DFT results

When beta-aluminum titanate (-1.2% (001) biaxial strain) is calculated with rigid-ion Morse (force field) (remark: doubtful: it relaxed to a cell whose proportions differ from the given one's by over 8%), the atomic volume is 10.1 Å^3/atom. We ran MACE-MPA-0 (machine-learned potential) on LuLa3O (Pm-3m) and found that its GH is 30.42 GPa, its polycrystalline Young's modulus (Hill) is 77.34 GPa, its elastic modulus C11 is 79.96 GPa, its elastic modulus C12 is 44.45 GPa, its elastic modulus C44 is 43.63 GPa and its largest normal-mode wavenumber at the simulation cell's Brillouin-zone center is 281.2 1/cm.